First-principles data

[rev-vdW-DF2] Mo2ReSSe5 [Cm], at 4 GPa: density of states within about 0.2 eV of the Fermi level = 0.414 states/eV per atom
[PBEsol] Cu4YLaSi4 [Cmmm, No. 65]: density of states within about 0.2 eV of the Fermi level = 0.246 states/eV per atom